1. low-density amorphous InGaZnO4 (5.24 g/cm³), Zn atom (bonded to 4 O; 3.71 Å from the defect) at an O vacancy (charge 0; the missing O was bonded to 2 Ga and 1 Zn; nearest metals Ga at 1.5 Å, Ga at 1.6 Å, Zn at 1.9 Å, Zn at 3.1 Å and Ga at 3.7 Å): HSE06 on r²SCAN geometries (remark: such values missed their lab check; a learned potential made the glass) quadrupole coupling C_Q of ⁶⁷Zn 27.0 MHz